Computed values

formula & system & theory & remark & result \\
\hline
P at the Mo(110)/TaN(0001) coincidence interface with N-terminated WC-type TaN & interfacial solute density of one atom per 1.05 nm², 15:14 surface cells in coincidence at 0.4°, TaN side strained by 1.4% and -0.7% & DFT (r2SCAN) & not checked against measurements; an idealized interface, with no sites tried inside the TaN; the fracture surfaces are metastable & surface segregation energy E$_{seg}$^surf relative to substitution in bulk Mo, solute on the Mo fracture surface (negative if bound) -2.50 eV \\
Si at the coincidence interface of Mo(110) with two sheets of graphene & one solute atom per 1.12 nm², matched at 16:22 surface cells, rotated by 6.2°, graphene strained by -0.1% and -2.6% & r²SCAN+rVV10 & not checked against measurements; an idealized interface, with no sites tried inside the graphene & free-surface segregation energy from a substitutional site in bulk Mo (negative if bound) (solute on the graphene fracture surface) 4.63 eV \\
Bi segregated at the Σ5 (210)[001] symmetric tilt grain boundary in bcc Mo & 1 solute atom per 0.89 nm² & DFT (r2SCAN) & not checked against measurements & free surface segregation energy E$_{seg}$ (bulk Mo substitutional reference, as-cleaved solute site, exothermic negative) -3.80 eV \\